Calculated properties

When SiMeCl3 adsorbed on bare anatase TiO2(101) (coverage 0.86 per nm², reacted: split into SiCH3Cl2 (on O and Ti) and Cl (on Ti), 1 Si-Cl bond opened) is calculated with rev-vdW-DF2//r2SCAN+rVV10 (remark: not checked against measurements; other products may be lower), the reactive adsorption energy from the gas (negative if exothermic) is -1.44 eV. When AlMe3 adsorbed on bare monoclinic HfO2(001) (coverage 0.95 per nm², reacted: split into AlC2H6 (on Hf and O) and CH3 (on Hf), 1 Al-C bond opened) is calculated with r2SCAN+rVV10 (remark: not checked against measurements; counts from the monomer, though the vapour can be largely dimers; the surface is metastable, as it has a lower form; other products may be lower), the reactive adsorption energy from the gas (negative if exothermic) is -3.77 eV. When H2O2 adsorbed on Si(100)-(2×1), with one OH and one H on each dimer, and every OH on the same side of the row (coverage 0.85 per nm², reacted: split into 2 × OH (on Si), 1 O-O bond opened) is calculated with RPBE-D3//r2SCAN+rVV10 (remark: not checked against measurements; other products may be lower), the reactive adsorption energy from the gas (negative if exothermic) is -5.43 eV. When bare m-ZrO2(-111) with adsorbed MoO2Cl2 (coverage 0.75 per nm², reacted: split into MoO2Cl (on O and Zr) and Cl (on Zr), 1 Mo-Cl bond opened) is calculated with HSE06-D3//r2SCAN+rVV10 (remark: not checked against measurements; other products may be lower), the reactive adsorption energy from the gas (negative if exothermic) is -3.24 eV. We ran HSE06-D3//r2SCAN+rVV10 on adsorbed PCl3 on amorphous Al2O3 at an OH coverage of 7.2 groups per nm² (coverage 0.90 per nm², reacted: split into PCl2 (on O) and HCl (with H from the surface, unbound), 1 P-Cl bond opened) (remark: not checked against measurements; one small patch, and a learned potential made the glass; the surface is metastable, as it has a lower form; other products may be lower) and found that its reactive adsorption energy from the gas (negative if exothermic) is -1.65 eV. When WF6 adsorbed on fluorinated wurtzite ZnO(10-10), with 11.9 F per nm² (coverage 0.75 per nm², reacted: split into WF5 (on O and Zn) and F (on Zn), 1 W-F bond opened) is calculated with RPBE-D3//r2SCAN+rVV10 (remark: not checked against measurements; the surface is metastable, as it has a lower form; other products may be lower), the reactive adsorption energy from the gas (negative if exothermic) is 0.07 eV. When tBuCOOH adsorbed on α-cristobalite SiO2(101) with 2.4 OSiMe3 and 2.4 OH per nm² (coverage 0.61 per nm², reacted: C6H13O2 (with CH3 from the surface, on Si)) is calculated with r2SCAN+rVV10 (remark: not checked against measurements; one of several forms of this termination; other products may be lower), the reactive adsorption energy from the gas (negative if exothermic) is -1.39 eV. When (2,4-dimethylpentadienyl)(ethylcyclopentadienyl)ruthenium adsorbed on bare θ-TaN(0001), ending in Ta (coverage 1.12 per nm², reacted: split into RuC10H15 (on Ta) and C4H5 (on Ta), 4 Ru-C, 1 C-H and 1 C-C bonds opened and 1 Ru-H bond formed) is calculated with vdW-DF2 (remark: the same calculation in r2SCAN+rVV10 missed its lab check; the surface is metastable, as it has a lower form; other products may be lower), the reactive adsorption energy from the gas (negative if exothermic) is -4.71 eV. We ran r2SCAN+rVV10 on AsH3 adsorbed on the clean W(110) surface (coverage 0.88 per nm², reacted: split into As (on W) and 3 × H (on W), 3 As-H bonds opened) (remark: this method missed its lab check; other products may be lower) and found that its reactive adsorption energy from the gas (negative if exothermic) is -5.68 eV. When SiH3(NEt2) adsorbed on Ir(111), with a quarter layer of O in fcc hollows (2×2) (coverage 0.98 per nm², reacted: split into SiC4H11N (on Ir and O), OH (with O from the surface, unbound) and H (on Ir), 2 Si-H bonds opened) is calculated with vdW-DF2 (remark: not checked against measurements; other products may be lower), the reactive adsorption energy from the gas (negative if exothermic) is -2.91 eV. When SiMe2(NMe2)2 adsorbed on bare RuO2(110) (coverage 0.85 per nm², reacted: split into SiC4H12N (on O) and C2H6N (on Ru), 1 Si-N bond opened) is calculated with r2SCAN+rVV10 (remark: this method missed its lab check; the slab's magnetism is unchecked; the slab's magnetism is probably much exaggerated; other products may be lower), the reactive adsorption energy from the gas (negative if exothermic) is -3.51 eV. When CO adsorbed on GaN(0001) with OH on 3/4 of the top Ga atoms and H2O on the remaining 1/4 (coverage 0.95 per nm², reacted: CHO2 (with OH from the surface, on Ga)) is calculated with HSE06-D3//r2SCAN+rVV10 (remark: not checked against measurements; the slab has an unscreened polarization field; the surface is metastable, as it has a lower form; other products may be lower), the reactive adsorption energy from the gas (negative if exothermic) is -1.06 eV. When MoO2Cl2 adsorbed on the hydrogen-terminated Si0.5Ge0.5(100) surface with a (2×1) dimer reconstruction and a single H on each dimer atom (coverage 0.82 per nm², reacted: split into MoOHCl2 (with H from the surface, on Ge) and O (on Si), 1 Mo-O bond opened) is calculated with HSE06-D3//r2SCAN+rVV10 (remark: not checked against measurements; one random arrangement of the alloy; other products may be lower), the reactive adsorption energy from the gas (negative if exothermic) is -1.54 eV. When SiHMe3 adsorbed on amorphous Si3N4 with 4.3 NH2 and 4.3 NH per nm² (coverage 0.86 per nm², reacted: split into SiC3H9 (on N) and H (on Si), 1 Si-H bond opened) is calculated with ωB97M-V//r2SCAN+rVV10 (remark: not checked against measurements; one small patch, and a learned potential made the glass; the surface is metastable, as it has a lower form; other products may be lower), the reactive adsorption energy from the gas (negative if exothermic) is -0.74 eV. We ran ωB97M-V//r2SCAN+rVV10 on AlMe2Cl adsorbed on bare rutile GeO2(110) (coverage 0.93 per nm², reacted: split into AlCH3Cl (on O) and CH3 (on Ge), 1 Al-C bond opened) (remark: not checked against measurements; depends on the slab's thickness; counts from the monomer, though the vapour can be largely dimers; other products may be lower) and found that its reactive adsorption energy from the gas (negative if exothermic) is -3.84 eV. When SiHMe3 adsorbed on bare TiN(111), ending in Ti (coverage 1.08 per nm², reacted: split into SiC3H7 (on Ti) and 3 × H (on Ti), 1 Si-H and 2 C-H bonds opened) is calculated with rev-vdW-DF2 (remark: the same calculation in r2SCAN+rVV10 missed its lab check; other products may be lower), the reactive adsorption energy from the gas (negative if exothermic) is -5.02 eV.